| formula | space group | case | method | remark | result |
|---|---|---|---|---|---|
| wurtzite BeO | - | point defect Cl_i | DD-RSH-CAM | a lower state may be missing; a further charge may be stable; the carriers may be the host's own; a charge may not be stable; this method missed its lab check | highest stable charge state 3 e |
| substitutional N on the W site in freestanding WSi2N4 monolayer | - | - | hybrid DFT (HSE06) | a charge is only barely stable | most positive stable charge state 1 e; lowest accessible stable charge state q -2 e |
| rutile SnO2 | P42/mnm | Cd on Sn's site | hybrid DFT (HSE06) | a further charge may be stable | highest stable charge state 0.00 e; lower end of the stable charge-state range -2 e |
| triclinic ordered Hf0.5Zr0.5O2 | P-1 | point defect Fe_i, an ordered alloy | DD-RSH-CAM | a lower state may be missing; a further charge may be stable; this method missed its lab check | highest stable charge state 4 e; lower end of the stable charge-state range -2 e |
| h-BN | - | point defect F_N | r2SCAN+rVV10 with HSE06 band edges | - | highest stable charge state 2 e; lower end of the stable charge-state range -1 e |
| tetragonal perovskite PbTiO3 | - | point defect Ge_Pb | hybrid DFT (HSE06) | a further charge may be stable | highest stable charge state 2 e; lower end of the stable charge-state range 0.00 e |
| B3 AlAs | - | point defect Zn_i | DD-RSH-CAM | a further charge may be stable; a lower state may be missing; this method missed its lab check | highest stable charge state 2 e; lower end of the stable charge-state range 0.00 e |
| monoclinic As2Se3 | C2/m | point defect Ge_Se, on the 4i site with 3 As neighbours at a mean 2.64 Å | DD-RSH-CAM | a further charge may be stable; a lower state may be missing; this method missed its lab check | highest stable charge state 0.00 e; lower end of the stable charge-state range -2 e |
| cubic SrTiO3 | - | point defect Mg_Ti | r2SCAN with HSE06 band edges | a further charge may be stable | highest stable charge state 0.00 e; lower end of the stable charge-state range -2 e |
| rutile TiO2 | - | point defect In_Ti | DD-RSH-CAM | a lower state may be missing; a further charge may be stable; this method missed its lab check | highest stable charge state 1 e; lower end of the stable charge-state range -1 e |
| alpha-GeTe | R3m | point defect Ru_Ge | hybrid DFT (HSE06) | this method missed its lab check | highest stable charge state 0.00 e |
| zinc-blende InAs | F-43m | interstitial C | hybrid DFT (HSE06) | a lower state may be missing; a further charge may be stable; this method missed its lab check | highest stable charge state 1 e; lower end of the stable charge-state range 0.00 e |
| diamond cubic Si | Fd-3m | Li on Si's site | hybrid DFT (HSE06) | - | highest stable charge state 1 e |
| cubic C | Fd-3m | point defect Ni_i | hybrid DFT (HSE06) | a lower state may be missing; a further charge may be stable; this method missed its lab check | highest stable charge state 1 e; lower end of the stable charge-state range 0.00 e |
| diamond-cubic Ge | Fd-3m | Sr on Ge's site | r2SCAN with HSE06 band edges | a further charge may be stable; this method missed its lab check | highest stable charge state 0.00 e; lower end of the stable charge-state range -2 e |
| triclinic ordered GeSe0.75S0.25 | P-1 | point defect C_Se, an ordered alloy, on the 2i site with 3 Ge neighbours at a mean 2.57 Å | DD-RSH-CAM | a further charge may be stable | highest stable charge state 0.00 e; lower end of the stable charge-state range -2 e |
| alpha-Si3N4 | - | point defect Er_Si, on the 6c site with 4 N neighbours at a mean 1.74 Å | DD-RSH-CAM | the carriers may be the host's own; a charge may not be stable; this method missed its lab check | highest stable charge state 2 e |
| tetragonal HfO2 | P4_2/nmc | point defect F_i | r2SCAN with HSE06 band edges | a lower state may be missing; a charge may not be stable; a further charge may be stable | highest stable charge state 3 e |
| rhombohedral ZnInGaO4 | R3m | point defect Sb_Zn | DD-RSH-CAM | a further charge may be stable | highest stable charge state 3 e; lower end of the stable charge-state range 0.00 e |
| ZrO2 | P42/nmc | As on Zr's site | DD-RSH-CAM | this method missed its lab check | highest stable charge state 1 e; lower end of the stable charge-state range -1 e |
| 4H-SiC | P6_3mc | point defect Pd_C, on the 2b site with 4 Si neighbours at a mean 1.88 Å | DD-RSH-CAM | - | highest stable charge state 2 e; lower end of the stable charge-state range -1 e |
| ScAl7N8 | Cm | C on N's site, an ordered alloy, on the 4b site with 3 Al + 1 Sc neighbours at a mean 1.91 Å | r2SCAN with HSE06 band edges | a further charge may be stable; a charge may not be stable; the carriers may be the host's own; this method missed its lab check | highest stable charge state 5 e |
| zinc-blende CdS | - | point defect Sb_Cd | r2SCAN with HSE06 band edges | a further charge may be stable; a charge may not be stable | highest stable charge state 3 e |
| zinc-blende ZnTe | - | point defect Ru_Zn | r2SCAN+rVV10 with HSE06 band edges | a charge may not be stable | highest stable charge state 2 e |
| tetragonal BaTiO3 | P4mm | Sn on Ba's site | r2SCAN with HSE06 band edges | the perfect host is probably unstable at 0 K; a further charge may be stable | highest stable charge state 2 e; lower end of the stable charge-state range 0.00 e |
| an adatom of B on free-standing monolayer 2H-WSe2 | - | - | hybrid DFT (HSE06) | a further charge may be stable; a charge is only barely stable | most positive stable charge state 1 e; lowest accessible stable charge state q -1 e |
| β-Ga2O3 | - | point defect Sn_Ga, on the 4i site with 6 O neighbours at a mean 2.00 Å | hybrid DFT (HSE06) | this method missed its lab check | highest stable charge state 1 e; lower end of the stable charge-state range 0.00 e |
| Sc substitutional at the Mo site of freestanding single-layer 2H-MoTe2 | - | - | hybrid DFT (HSE06) | - | most positive stable charge state 0.00 e; lowest accessible stable charge state q -2 e |
| zinc-blende Ge0.5Si0.5 | - | point defect Ce_Si | r2SCAN with HSE06 band edges | a further charge may be stable; not checked against measurements | highest stable charge state 1 e; lower end of the stable charge-state range -1 e |
| 3R-MoS2 | R3m | C on S's site, on the 3a site with 3 Mo neighbours at a mean 2.40 Å | hybrid DFT (HSE06) | a further charge may be stable | highest stable charge state 0.00 e; lower end of the stable charge-state range -1 e |
| monoclinic Al7BN8 | Cm | point defect Zn_Al, an ordered alloy, on the 4b site with 4 N neighbours at a mean 1.90 Å | DD-RSH-CAM | a further charge may be stable; this method missed its lab check | highest stable charge state 3 e |
| CuAu-ordered Ga0.5Al0.5As | P-4m2 | point defect Ge_As, an ordered alloy | r2SCAN with HSE06 band edges | this method missed its lab check | highest stable charge state 0.00 e; lower end of the stable charge-state range -1 e |